Compound  Theory  Transition-state C–F bond length for the bond being broken [Å]  ν‡ (magnitude of the imaginary frequency, fixed slab) [1/cm]  Q_ads^TS (Bader, net) [e]  Change in forward activation energy on including zero-point energy [eV]
cleavage of CF3C(O)CHC(CF)O* into CF2C(O)CHC(CF)O* and F* on the Al/Cu-terminated (101) surface of θ-phase CuAl2  rev-vdW-DF2  1.67  432  -2.75  -0.06